First-principles data

Formula & System & Functional & Remark & Result \\
\hline
silicon (100)-(2×1) with a single hydrogen on each dimer atom & etch step (*Si)SiF3 + HF(g) + NH3(g) → *SiH + NH3(g) + SiF4(g) (HF breaking the last Si-Si back bond, with NH3 as the proton's relay; once the site has reacted with 2 HF), cell area 1.18 nm² & ωB97M-V//r2SCAN+rVV10 & r2SCAN+rVV10 missed its lab check on barriers; a higher saddle may lie on the way & activation barrier (from an intermediate) 0.62 eV; transition-state energy (relative to the separated reactants) -0.27 eV; reverse barrier (from the adsorbed products) 1.72 eV; overall barrier (largest rise from any state to a later one, desorption included) 0.64 eV \\
amorphous SiO₂ with 4.1×10¹⁴ OH/cm² & reaction O-H* + (O)2HfCl2* → (O)3HfCl* + HCl (later ligand exchange; following O-H* + HfCl4 → O-HfCl3* + HCl and then O-H* + O-HfCl3* → (O)2HfCl2* + HCl; the grafted Hf is bonded to two O and one OH of the surface), surface supercell of 1.45 nm² & RPBE//r2SCAN+rVV10 & r2SCAN+rVV10 missed its lab check on barriers; one patch of a glass that a learned potential made & activation barrier 0.87 eV; reverse barrier (from the adsorbed products) 0.22 eV; overall barrier (largest rise from any state to a later one, desorption included) 0.87 eV \\